DFT results

Q: What does CHGNet 0.3.0 (machine-learned potential) give for Al3BP4 (space group R3m)?
A: The mean atomic volume is 18.2 A^3/atom.

Task: estimate the DFT-PBEsol result for Ni8Co2Ir (space group C2/m) (under uniaxial strain of -1% in the [010] direction).
Answer: maximum first-shell bond length around nickel 2.565 Å and avg. transverse strain ε_T 0.378 %